compound, symmetry, case, method, Debye temperature from elastic constants [K]
Ba7Y3O2, Cmmm, on the lattice of Ba7In3O2, GGA-PBEsol, 178.8